DFT results

trigonal CdLi2STe in P3m1, trigonal, +3% equibiaxial strain in (0001)
functional: r2SCAN+SOC
electron band mass: 0.18 m_0

PbO2 in Pnma, +3% uniaxial strain along [010], other dimensions held
functional: HSE
remark: doubtful
calculated smallest valence-to-conduction band gap at the same k-point: 0.424 eV

TiPtCo2 in P21/m
functional: GGA-PBEsol
magnetic moment per atom: 0.45 μ_B/atom

monoclinic Be3Cd5S7Te in Cm, monoclinic, uniaxial strain ε = -3% along [010]
functional: HSE
distance from beryllium to the furthest atom in its first coordination sphere: 2.390 Å
strain averaged over the two transverse directions: 0.833 %

trigonal GaBN2 in P3m1, trigonal, +1% equibiaxial strain in (0001)
functional: DSH
calculated electronic band gap: 5.25 eV

rhombohedral MoNiCl6 in R-3, rhombohedral
functional: GGA-PBEsol
remark: without LO-TO splitting
highest phonon wavenumber at q = 0 (without LO–TO splitting): 350 cm⁻¹

rhombohedral CuSc5Se6S2 in R3m, rhombohedral, +1% equibiaxial strain in (0001)
functional: HSE
lattice constant a: 7.825 Å
unit-cell edge length c: 18.89 Å
density ρ: 4.110 g/cm³
average nearest-neighbor distance ⟨dNN⟩: 2.517 Å
minimum distance from Sc to its nearest neighbors: 2.455 Å
distance from scandium to the furthest atom in its first coordination sphere: 2.758 Å

tetragonal Ni15CoFe4 in P4/mmm, tetragonal
functional: r2SCAN+rVV10
magnetic moment per atom: 1.28 μ_B/atom

trigonal Al2AuPd in P-3m1, trigonal
functional: TM
mean density of states in a window of roughly ±0.2 eV centred on EF: 0.461 states/eV per atom
average electron speed at the Fermi level: 8.020 10⁵ m/s

PtAgRu6 in P4/mmm
functional: r²SCAN
E_f: 0.35 eV atom⁻¹

Li3In2 in R-3m, -0.5% biaxial strain in the (0001) plane
functional: PET-OMat-S (machine-learned potential)
elastic strain energy: 0.259 meV per atom
average in-plane stress (tensile positive): -0.452 GPa

monoclinic GaOsO4 in P21/c, monoclinic, +0.5% equibiaxial strain in (100)
functional: PET-MAD-S 1.6 (machine-learned potential)
elastic strain energy: 0.752 meV per atom
average in-plane stress (tensile positive): 2.206 GPa